Simulation summary

Formula & Symmetry & Theory & Remark & Result \\
\hline
Fm$\bar{3}$m YP(100)/F$\bar{4}$3m AlAs(100) stack & - & r2SCAN+rVV10 & this method failed a lab check: work of separation & work of interfacial separation 1.32 J m⁻² \\
Fm$\bar{3}$m NaBr(100)/P6$_{3}$/mmc BN(0001) junction, lattice match 2 & - & r2SCAN+rVV10 with HSE06 band edges & - & valence-band offset (NaBr minus BN) -0.0831 eV; conduction-band offset (NaBr minus BN) -0.263 eV \\
Fm$\bar{3}$m Ag(111)/F$\bar{4}$3m AlSb(110) stack & - & r2SCAN+rVV10 & - & shortest interfacial contact distance 2.54 Å; interface dipole barrier -0.0650 eV \\
Fd$\bar{3}$m YPt$_{2}$(110) on F$\bar{4}$3m ZnS(110) & - & r2SCAN+rVV10 with HSE06 band edges & this method failed a lab check: a barrier's change between two metals on one substrate & n-type Schottky barrier 1.46 eV; p-type Schottky barrier 1.95 eV \\
P$\bar{3}$m1 La$_{2}$O$_{3}$(0001)/P$\bar{3}$m1 La$_{2}$O$_{2}$S(0001) stack & - & r2SCAN+rVV10 & - & work of interfacial separation 2.14 J m⁻²; shortest interfacial contact distance 2.39 Å; interface dipole barrier -0.226 eV \\
F$\bar{4}$3m BN(110)/F$\bar{4}$3m GaN(110) stack & - & r2SCAN+rVV10 & - & work of interfacial separation 1.13 J m⁻²; shortest interfacial contact distance 1.45 Å; interface dipole barrier 2.05 eV \\
ScCoNi$_{2}$Be$_{2}$ & #65 & r2SCAN & - & highest magnetic moment on any atom 1.27 μ_B; net magnetization 0.20 T; abs(P(E$_{F}$)) 2 %; ferromagnetic stabilization energy relative to the lowest competing magnetic order 4.9 meV per magnetic atom \\
GaTi–amorphous Al$_{2}$O$_{3}$ interface & - & r2SCAN & a learned potential made the glass & vacuum work function of the separated metal slab 3.87 eV; work per unit area to separate the interface without relaxation 1.50 J m⁻² \\